Relaxed structures from a DFT study of cleavage through a sheet of Al on Mo sites in the (001) plane of MoSi2 (I4/mmm); C11b structure, 2.44 Al per nm² or 1 per 4 primitive cells of the plane, neutral cell, cut between atomic planes 1.33 Å apart, with Si outermost on both sides

They can include metastable forms, forms that only their symmetry keeps from distorting, and reference structures, such as a clean host or a free molecule. Many lattices were held, and may come from another functional. Learned potentials proposed many of the starting structures, and made any amorphous part.

A slab (3 Mo and 6 Si atoms), relaxed in r2SCAN with the first 3 atoms held:
9
Lattice="3.202 0 0 0 3.202 0 0 0 22.9" pbc="T T F"
Si 1.601 1.601 10.159
Mo 0 0 11.446
Si 1.601 1.601 12.734
Si 0 0 6.363
Mo 1.601 1.601 7.569
Si 0 0 8.85
Si 0 0 14.043
Mo 1.601 1.601 15.323
Si 0 0 16.53

A slab (12 Mo and 24 Si atoms), relaxed in r2SCAN with the first 12 atoms held:
36
Lattice="6.4041 0 0 0 6.4041 0 0 0 22.9" pbc="T T F"
Si 1.601 1.601 10.159
Si 4.803 1.601 10.159
Si 1.601 4.803 10.159
Si 4.803 4.803 10.159
Mo 0 0 11.446
Mo 3.202 0 11.446
Mo 0 3.202 11.446
Mo 3.202 3.202 11.446
Si 1.601 1.601 12.734
Si 4.803 1.601 12.734
Si 1.601 4.803 12.734
Si 4.803 4.803 12.734
Si 0 0 6.363
Si 3.202 0 6.363
Si 0 3.202 6.363
Si 3.202 3.202 6.363
Mo 1.601 1.601 7.569
Mo 4.803 1.601 7.569
Mo 1.601 4.803 7.569
Mo 4.803 4.803 7.569
Si 0 0 8.85
Si 3.202 0 8.85
Si 0 3.202 8.85
Si 3.202 3.202 8.85
Si 0 0 14.043
Si 3.202 0 14.043
Si 0 3.202 14.043
Si 3.202 3.202 14.043
Mo 1.601 1.601 15.324
Mo 4.803 1.601 15.324
Mo 1.601 4.803 15.324
Mo 4.803 4.803 15.324
Si 0 0 16.53
Si 3.202 0 16.53
Si 0 3.202 16.53
Si 3.202 3.202 16.53

A slab (1 Al, 11 Mo and 24 Si atoms), relaxed in r2SCAN with the first 12 atoms held:
36
Lattice="6.4041 0 0 0 6.4041 0 0 0 22.9" pbc="T T F"
Si 1.603 1.6 10.159
Si 4.805 1.6 10.159
Si 1.603 4.802 10.159
Si 4.805 4.802 10.159
Mo 0.002 3.201 11.446
Mo 3.204 3.201 11.446
Mo 0.002 6.403 11.446
Mo 3.204 6.403 11.446
Si 1.603 1.6 12.734
Si 4.805 1.6 12.734
Si 1.603 4.802 12.734
Si 4.805 4.802 12.734
Si 3.207 0.002 6.347
Si 6.403 0.002 6.347
Si 3.207 3.198 6.347
Si 6.403 3.198 6.347
Mo 1.603 1.6 7.584
Mo 4.805 1.6 7.592
Mo 1.603 4.802 7.578
Mo 4.805 4.802 7.584
Si 0.004 3.204 8.838
Si 3.201 3.204 8.838
Si 0.004 6.401 8.838
Si 3.201 6.401 8.838
Si 0.039 3.238 14.055
Si 3.167 3.238 14.055
Si 0.039 6.366 14.055
Si 3.167 6.366 14.055
Mo 1.603 1.6 15.314
Mo 1.603 4.802 15.314
Mo 4.805 4.802 15.314
Al 4.805 1.6 15.402
Si 0.094 3.294 16.703
Si 3.111 3.294 16.703
Si 0.094 6.311 16.703
Si 3.111 6.311 16.703

A periodic cell of the crystal with a sheet of the guest (AlMo11Si24), relaxed in r2SCAN with its height free:
{"group": "C2/m", "cell": {"a": 9.057, "b": 9.057, "c": 11.961, "beta": 100.91}, "sites": [["Al", "2d", 0, 0.5, 0.5], ["Mo", "2c", 0, 0, 0.5], ["Mo", "4f", 0.25, 0.25, 0.5], ["Mo", "4i", 0.1662, 0, 0.1667], ["Mo", "4i", 0.1671, 0.5, 0.1663], ["Mo", "8j", 0.0832, 0.2495, 0.8333], ["Si", "4i", 0.0558, 0.5, 0.7239], ["Si", "4i", 0.0561, 0, 0.7243], ["Si", "4i", 0.1108, 0, 0.9442], ["Si", "4i", 0.1111, 0.5, 0.9434], ["Si", "4i", 0.2177, 0, 0.3886], ["Si", "4i", 0.2265, 0.5, 0.3883], ["Si", "8j", 0.0278, 0.2455, 0.6114], ["Si", "8j", 0.1391, 0.2497, 0.0564], ["Si", "8j", 0.194, 0.25, 0.2762]]}
